PET-OMat-S (machine-learned potential) run on chalcopyrite CuAlTe₂ finished: volume = 28 Å³/atom
r²SCAN+D3(BJ) run on trigonal TaPt₂S₂Se₄ [P3m1], neutral Se-site vacancy (site 1 of 4), 36-atom supercell, referenced to the pure elements finished: defect formation energy = 1.9 eV